DFT results

## Fe2CoAg (space group Pmmm), (110) slab, d_slab = 6.4 Å
PBE results
theoretical band gap: 0.00 eV

## CsKF2 (space group P4/mmm)
PBE0 results
theoretical band gap: 7.61 eV

## InGa3Te4 (space group I-42m)
r2SCAN results
theoretical band gap: 0.48 eV

## ZrPtS2Se2 (space group Pm), free-standing 2D crystal, number of layers: 1
HSE06@PBE results
theoretical band gap: 1.16 eV

## PtNiGeSi (space group P21/m), (010) slab, d_slab = 3.5 Å
r2SCAN results
theoretical band gap: 0.00 eV

## Li2AgSn2, (001) film, about 10 Å thick (on the ordered crystal's own axes), with Cd for the outermost Li
revPBE results
theoretical band gap: 0.00 eV

## 3C-SiC (space group F-43m)
PBE results
theoretical band gap: 1.36 eV
experiment: band gap 2.36 eV (3C, 300 K)

## InAlGaAs3 (space group C2221), (110) surface, 11.0 Å film
HSE06@PBE results
theoretical band gap: 0.72 eV